Simulation summary

SrAl2Si2 (space group No. 62); r2SCAN meta-GGA; interband ε2 (0.5 eV) 2.4; interband ε2 (0.75 eV) 1.7; interband ε2 (1 eV) 2.2; interband ε2 (1.25 eV) 3.2; interband ε2 (1.5 eV) 5.5; interband ε2 (2 eV) 20
HfNi2Cu (space group I4/mmm); r2SCAN meta-GGA; quadrupole coupling size (Ni) 0.184 MHz; highest NQR line (Ni) 0.092 MHz; field gradient Vzz (Cu) -4.77 ×10²¹ V/m²; field gradient's asymmetry (Cu) 0.00; quadrupole coupling size (Cu) 25.4 MHz; highest NQR line (Cu) 12.7 MHz
PdCu4Zn (space group No. 12); r2SCAN meta-GGA; elastic constant (C44) 88.7 GPa; elastic constant (C55) 49.6 GPa; elastic constant (C66) 76.3 GPa; elastic constant (C15) 23.3 GPa; elastic constant (C25) 5.7 GPa; elastic constant (C35) -33.0 GPa
NaVF4 (space group No. 14); r²SCAN+U; mean Bader basin volume (Na) 8.4 Å³; mean Bader basin volume (V) 7.8 Å³; mean Bader basin volume (F) 15.1 Å³
SrCaPt4 (space group No. 216); r2SCAN meta-GGA; elastic constant (C11) 201 GPa; elastic constant (C12) 108 GPa; elastic constant (C44) 68.3 GPa
MoNi5 (space group No. 189); r2SCAN meta-GGA; formation energy 0.01 eV per atom
GaMo4Se4S4 (space group No. 216); r2SCAN meta-GGA; net magnetic moment 0.08 μB per atom
Ba3AcInS6 (space group No. 167); r²SCAN+rVV10; nearest neighbours (In–S) 2.66 Å; nearest neighbours (Ac–S) 2.96 Å; nearest neighbours (Ba–S) 3.21 Å
Pd5Bi4 (space group No. 87); r2SCAN meta-GGA; permittivity at 633 nm (ε1) -7.9; permittivity at 633 nm (ε2) 18
Y6PSe2S3 (space group No. 12); r2SCAN meta-GGA; mean Bader charge (Y) 1.73 e; mean Bader charge (P) -2.15 e; mean Bader charge (Se) -1.55 e; mean Bader charge (S) -1.72 e
PrPt4In (space group No. 216); r2SCAN meta-GGA; states at the Fermi level per eV per atom of its element (Pr 5d) 0.33; states at the Fermi level per eV per atom of its element (Pt 5d) 0.42; states at the Fermi level per eV per atom of its element (In 5s) 0.043; states at the Fermi level per eV per atom of its element (In 5p) 0.58
Sr2Cu5Au12 (space group No. 166); r2SCAN meta-GGA; states at Fermi level with spin-orbit coupling 0.29 per eV per atom
Pt7SnSi2 (space group I4/mmm), 119Sn Mössbauer spectrum; r2SCAN meta-GGA; isomer shift against CaSnO3 or SnO2 (Sn) 1.30 mm/s; quadrupole splitting (Sn) -0.22 mm/s; field gradient Vzz (Sn) 2.63 ×10²¹ V/m²; field gradient's asymmetry (Sn) 0.00
Ti3TaFe2 (space group P4/mmm); r2SCAN meta-GGA; wavelength (dip in reflectance) 440 nm; reflectance (dip in reflectance) 53 %
3R-TaS2; r²SCAN+rVV10; gap slope with pressure -25.2 meV/GPa; calculated gap slope with log volume 0.95 eV; calculated least direct gap slope with log volume 0.30 eV; log moment slope with log volume 0.47; hydrostatic bulk modulus 37.6 GPa
MnSnGeO6 (space group No. 102); r²SCAN+U shifted to the HSE06 gap; refractive index at 589 nm (across c) 2.29; refractive index at 589 nm (along c) 2.42
La2Ge3Si (space group No. 44); r2SCAN meta-GGA; states at the Fermi level 0.43 per eV per atom
HfNbMoZn (space group No. 99); r2SCAN meta-GGA; colour CIELAB (L*) 77; colour CIELAB (a*) 2; colour CIELAB (b*) 2; colour CIELAB (C*) 3
Rb3Hg2NiF9 (space group P-3m1); r²SCAN+U; formation energy -2.34 eV per atom
MgAg2Zn (space group No. 225); r2SCAN meta-GGA; bulk modulus 88 GPa
Cu4ZnS4 (space group No. 121); r2SCAN meta-GGA; mean Bader basin volume (Cu) 12.9 Å³; mean Bader basin volume (Zn) 10.8 Å³; mean Bader basin volume (S) 22.3 Å³
KV5Te8 (space group C2/m); r²SCAN+rVV10; magnetisation 0.32 T; spin polarisation at Fermi level 94 %
KAgB2Br8 (space group R-3); HSE06 hybrid DFT; calculated least direct gap 4.89 eV; calculated band gap with spin-orbit coupling 4.69 eV
LiPd2O4 (space group No. 74); r2SCAN meta-GGA; Neel temperature 47 K; mean field temperature 62 K; Curie Weiss temperature -37 K; magnon bandwidth 40 meV; fastest magnon speed 17 km/s; slowest magnon speed 11 km/s
CrPaSb2O8 (space group No. 65); r²SCAN+U; sizes of spin moments (with spin-orbit coupling, Cr) 2.55 μB
NbPt9Al2 (space group No. 123); r2SCAN meta-GGA; mean Bader basin volume (Nb) 11.3 Å³; mean Bader basin volume (Pt) 17.6 Å³; mean Bader basin volume (Al) 5.5 Å³
LaNpN3 (space group No. 74); r2SCAN meta-GGA; hole mass (along c) 0.60 m_e; hole mass (along b) 1.1 m_e; hole mass (along a) 1.4 m_e
TaAu4Zn5 (space group P4/mmm); r2SCAN meta-GGA; formation energy -0.17 eV per atom
YTe2S (space group No. 63); HSE06 hybrid DFT; calculated band gap with spin-orbit coupling 0.00 eV
Y6Cu5Ag (space group Cmmm); r2SCAN meta-GGA; states at the Fermi level per eV per atom of its element (Y 4d) 0.72; states at the Fermi level per eV per atom of its element (Cu 3d) 0.090; states at the Fermi level per eV per atom of its element (Ag 4d) 0.053
Cu9Ga2Al (space group P4/mmm); r2SCAN meta-GGA; resistivity times mean free path along worst axis 7.96 ×10⁻¹⁶ Ω m²
SrAg3Ge2 (space group No. 12); r2SCAN meta-GGA; resistivity times mean free path along worst axis 26.3 ×10⁻¹⁶ Ω m²